When MgZn5S2Te4 in Cm, #8 is calculated with HISS, the shear modulus (Hill average) is 26.78 GPa, the Young's modulus (Hill average) is 69.39 GPa, the highest zone-centre vibration of the computed cell is 317.1 cm⁻¹, the energy of mixing from Zn3STe2 and Mg3STe2 in the Imm2 structure is -9.240 meV/atom, the Poisson's ratio (Hill average) is 0.296 and the longitudinal speed of sound in a polycrystal is 4.318 km/s.